Calculated properties

When sulfur replacing tellurium in Hf3TiSe6Te2 (P2/m, no. 10) (1/4 substitution) is calculated with r²SCAN+D3(BJ) (remark: doubtful: the cells may differ in a second way, such as a distortion that only some of them made, so their differences needn't come from the stated change), the density of states within about 0.4 eV of the Fermi level is 0.209 states/eV per atom.

We ran HSE06 on boron replacing carbon (next to 3 Nb and 3 W) in Ta3Nb3W2C4 (P3m1, no. 156) (1/16 substitution) and found that its density of states within about 0.4 eV of the Fermi level is 0.279 states/eV per atom.